| Compound | Symmetry | System | Method | Remark | Result |
|---|---|---|---|---|---|
| ordered Zr₀.₂₅Ti₀.₇₅O₂ | P4̄m2 | neutral missing titanium atom (VTi) (site 1 of 2), supercell size: 48 atoms | r²SCAN+D3(BJ)-ATM | doubtful: the cell isn't fully relaxed | net spin magnetic moment per cell 4 μB; highest spin moment of any atom 0.814 μB |
| MoSrF₆ | Fm3̄m | - | DFT (PBEsol) | - | lowest q = 0 optical phonon frequency ν_opt (minus sign if imaginary) 25.15 cm^-1 |
| HgCd₂S₂Te (1 0 0) surface | I4̄m2 | 6.5 Å slab | HSE06 hybrid DFT | - | calculated band-gap energy 1.62 eV |
| Ag₅Sc | Amm2 | - | r2SCAN meta-GGA | - | volume 17.9 Å³ per atom |